Crystal & Functional & Nearest-neighbour distance to Nb at the foot of the step [Å] & Bader net atomic charge at the bottom of the step [e] & Unsigned Hirshfeld atomic spin moment at the foot of the step [Bohr magnetons] \\
\hline
single indium adatom at a close-packed step of Nb(110) & PBEsol & 2.85 & -0.29 & 0.00 \\